DFT results

Task: estimate the DFT-PBEsol result for Hf₂OsSi₂ [C2/m].
Answer: mean distance from the Os site to its 4 nearest neighbours 2.382 Å